Simulation summary

- Heusler VMn2Al: r2SCAN meta-GGA (remark: doubtful; without LO-TO splitting) highest zone-center phonon frequency 332 cm-1
- SrSc2PbO6 [P4/mmm], at 9 GPa: DFT (PBEsol) volume 12.9 Å³/atom
- cubic AlBiO3: HSE06+D3(BJ) computed band gap 2.73 eV
- CuIn [Pm-3m]: DFT-LDA (remark: doubtful: it includes the strain energy of another functional's geometry) energy relative to the P4/mmm structure 8.26 meV/atom